DFT results

## La3PtAg2In3 (P-62m, No. 189)
r2SCAN meta-GGA results
C11: 100 GPa
C12: 47.0 GPa
C13: 59.1 GPa
C33: 98.0 GPa
C44: 35.5 GPa

## CaSc4Zn5 (P4/mmm, No. 123)
r2SCAN meta-GGA results
C11: 106 GPa
C12: 52.4 GPa
C13: 51.0 GPa
C33: 110 GPa
C44: 60.2 GPa
C66: 68.3 GPa

## Gd2Co2Al (Immm, No. 71)
r2SCAN meta-GGA results
C11: 131 GPa
C12: 70.6 GPa
C13: 55.8 GPa
C22: 125 GPa
C23: 58.9 GPa
C33: 98.0 GPa

## BaNiGa (C2/m, No. 12)
r²SCAN+rVV10 results
C11: 71.1 GPa
C12: 44.9 GPa
C13: 10.9 GPa
C22: 81.1 GPa
C23: 6.2 GPa
C33: 9.2 GPa

## K2Fe(SO4)2·2H2O (P-1, No. 2)
r²SCAN+U results
C45: -5.7 GPa
C46: -1.1 GPa
C56: 2.9 GPa

## Mg4Zn2In5 (P2/m)
r2SCAN meta-GGA results
C46: 0.3 GPa

## LiCrSi2O6 (P21/c, No. 14)
r²SCAN+U results
C44: 93.0 GPa
C55: 87.2 GPa
C66: 91.6 GPa
C15: -4.3 GPa
C25: 9.2 GPa
C35: -24.0 GPa

## C13H18BrNO2 (P-1, No. 2)
r²SCAN+rVV10 results
C44: 5.5 GPa
C55: 10.2 GPa
C66: 5.5 GPa
C14: -0.7 GPa
C15: 2.4 GPa
C16: 3.7 GPa

## Sc3Zr2 (C2/c, No. 15)
r2SCAN meta-GGA results
C11: 125 GPa
C12: 41.4 GPa
C13: 43.8 GPa
C22: 126 GPa
C23: 44.5 GPa
C33: 126 GPa

## La2Au4Ga3Si (P-4m2)
r2SCAN meta-GGA results
C11: 156 GPa
C12: 60.6 GPa
C13: 90.3 GPa
C33: 144 GPa
C44: 44.2 GPa
C66: 30.2 GPa

## Y12Ni6Sb (Im-3, No. 204)
r2SCAN meta-GGA results
C11: 98.2 GPa
C12: 40.8 GPa
C44: 26.9 GPa

## HfZr2In (P4/mmm, No. 123)
r2SCAN meta-GGA results
C11: 153 GPa
C12: 75.6 GPa
C13: 79.5 GPa
C33: 153 GPa
C44: 82.4 GPa
C66: 72.3 GPa